Computed values

Within SevenNet-l3i5 (machine-learned potential), TaVS$_{5}$ [#25] (6 GPa) (remark: doubtful) is found to have an atomic volume of 19.2 Å^3/atom. Within MACE-MPA-0 (machine-learned potential), Ce$_{2}$Al$_{2}$GeSi [#44] (-1% [001] uniaxial strain) is found to have an atomic volume of 21.7 Å^3/atom.